Simulation summary

## cubic Ir [Fm3̄m, No. 225], (111) cleavage with In replacing Ir atoms at the fracture plane, 3.91 In per nm² or 1 per 4 primitive cells of the plane, neutral cell, cut between atomic planes 2.22 Å apart
r²SCAN results
remark: not checked against measurements
relaxed work of separation (both faces together): 4.06 J/m²

## ZrSi2 [Cmcm], cleavage on the (010) plane, C49 structure, axes c < a < b, with a stepped cut in a cell of 3.67 × 7.37 Å
r²SCAN results
remark: not checked against measurements
relaxed work of separation (both faces together, for the lowest structure found in r2SCAN): 3.12 J/m²